Calculated properties

Task: estimate the r2SCAN+rVV10 result for the HfSiS(001)/Cu3VS4(100) interface (remark: this method failed a lab check: work of separation).
Answer: work of separation 0.38 J/m2

Task: estimate the r2SCAN+rVV10 result for the YRh2(100)/Cu3VS4(100) interface (remark: this method failed a lab check: work of separation).
Answer: work of separation 1.86 J/m2

Task: estimate the r2SCAN+rVV10 result for the Lu2WO6(100)/ZnGeP2(100) interface.
Answer: work of separation 0.77 J/m2 and interface dipole -1.07 eV

Q: What does r2SCAN+rVV10 give for the TeO2(101)/SiO2(101) (I-42d) interface?
A: The work of separation is 0.98 J/m2 and the interface dipole is -0.61 eV.

Task: estimate the r2SCAN+rVV10 result for the Ta(110)/NbAs(001) interface (remark: the work of separation and contact potential missed their lab checks).
Answer: work of separation 3.74 J/m2 and junction contact potential 0.47 eV

Task: estimate the r2SCAN+rVV10 result for the Sm(0001)/Zr2Se(010) interface.
Answer: work of separation 2.43 J/m2, closest atomic contact across the interface 2.96 Å and junction contact potential -0.43 eV

Task: estimate the r2SCAN+rVV10 result for I41md TaAs(001) on P212121 As2O5(100) (remark: this method failed a lab check: work of separation).
Answer: work of separation 2.77 J/m2

Task: estimate the r2SCAN+rVV10 result for the TaP(001)/TiW(100) [bcc (100)] interface (remark: the work of separation and contact potential missed their lab checks).
Answer: work of separation 5.32 J/m2 and junction contact potential 0.67 eV

Q: What does r2SCAN+rVV10 give for Pb(111) on AlPO4(10−12) (berlinite structure) (remark: this method failed a lab check: a work of adhesion's change between two substrates)?
A: The work of separation is 0.24 J/m2, the adhesion work (no more than twice the surface energy of the metal) is 0.24 J/m2 and the contact angle θ is 118 degrees.

Task: estimate the r2SCAN+rVV10 result for the CrN(100)/Cs2O(10-14) interface.
Answer: work of separation 0.96 J/m2

Task: estimate the r2SCAN+rVV10 result for P-62m SrAs(10-10) on P6322 CaTa4O11(10-12).
Answer: work of separation 1.48 J/m2 and interface dipole -0.32 eV

Q: What does r2SCAN+rVV10 give for the Ni3Sn4(100)/CuGaS2(101) interface (remark: this method failed a lab check: work of separation)?
A: The work of separation is 1.01 J/m2.

Task: estimate the r2SCAN+rVV10 result for Fd-3m C(111) on R-3c Ga2O3(0001).
Answer: work of separation 0.60 J/m2 and closest atomic contact across the interface 2.50 Å

Q: What does r2SCAN+rVV10 give for P3121 GeO2(10-11) on Pnma SrV2O6(001)?
A: The work of separation is 0.87 J/m2 and the interface dipole is 0.42 eV.

Q: What does r2SCAN+rVV10 give for I-42d MgGeAs2(101) on I-42d AgAlSe2(101), fit 3?
A: The work of separation is 0.74 J/m2 and the interface dipole is -0.66 eV.

Task: estimate the r2SCAN+rVV10 result for P-43m Cu3TaSe4(110) on Pnma YFeO3(001).
Answer: work of separation 0.84 J/m2 and interface dipole 1.79 eV